With r2SCAN meta-GGA, we obtain for an orthorhombic BRu(010) slab in Immm (d_slab = 12.3 Å) a work function of 5.50 eV.

Calculations on a neutral Si vacancy (8-fold site) in Zr5Si4 in P63/mcm (36-atom cell) with r2SCAN meta-GGA yield a mean outward shift of the defect site's first shell of neighbours of -0.030 Å and a largest shift of a host atom of 0.054 Å.

Calculations on the neutral oxygen interstitial (O_i) in rhombohedral MgNZr2 in R3m (28-atom supercell, elemental reference states) with r2SCAN+rVV10 yield a formation energy of -4.97 eV.

With GGA-PBEsol, we obtain for a rhombohedral Ir3Sn4(10-11) slab in R-3m (d_slab = 10.7 Å) (remark: doubtful) a density of states within about 0.2 eV of the Fermi level of 0.528 states/eV per atom.

Calculations on silver replacing aluminum (Ag_Al) in cubic AlSb (1-in-27 replacement) with DFT-LDA (remark: doubtful: the moment doesn't fit the electron count, so bands are partly filled on this k-mesh) yield a net spin moment of the cell of 0.682 μB and a largest spin moment on one atom of 0.084 μB.

With r2SCAN+D4, we obtain for a monoclinic As2BIn3Sb2(010) slab in Cm (d_slab = 8.4 Å) (remark: doubtful: it includes the strain energy of another functional's geometry) a surface energy of 0.54 J/m2.

Calculations on hexagonal Ba3CaSr3 in P6_3/m with PET-OMat-S (machine-learned potential) (remark: without LO-TO splitting) yield a highest zone-center phonon frequency of 99 cm-1.

Calculations on Ti5V3O16 in P1 with PBEsol+DMFT yield a largest lasting moment of a d shell in the paramagnet of 0.980 μB and a largest instantaneous moment of a d shell of 1.564 μB.

With DFT-LDA, we obtain for a tetragonal AgBiSTe(100) slab in P4/nmm (d_slab = 9.4 Å) an ionization energy of 5.47 eV.

With r2SCAN+rVV10, we obtain for a rhombohedral PdTe(11-20) slab in R3m (d_slab = 16.6 Å) a density of states within about 0.2 eV of the Fermi level of 0.354 states/eV per atom.

With PET-OMat-S (machine-learned potential), we obtain for Ge substituting for As (site 2 of 3) in In6N2PAs3 in P1 (1 in 6) a substitution energy of 0.97 eV.

Calculations on tetragonal Be2O7SiY2 in P-42_1m with r2SCAN+D3(BJ) yield a formation energy of -3.49 eV/atom.

With r2SCAN meta-GGA, we obtain for a neutral copper vacancy defect (Vac_Cu) in tetragonal Ba2CuN2 in I4/mmm (25-site supercell) a density of states within about 0.4 eV of the Fermi level of 0.768 states/eV per atom.

With BLYP, we obtain for tetragonal F5KORb2V in I4mm a largest spin moment on one atom of 0.965 μB.

With HSE06 hybrid DFT, we obtain for a (001)-oriented slab of NbRh (thickness ~11 Å, V replacing the outermost Nb atoms) a calculated band gap of 0.00 eV.

With r2SCAN meta-GGA, we obtain for neutral carbon on the sulfur site (C_S) in rhombohedral C3NS3Sc8 in R-3m (30-site supercell) (remark: doubtful: the average over energy may be far from the value at the Fermi level itself, and can even change the other way) a density of states within about 0.4 eV of the Fermi level of 0.243 states/eV per atom.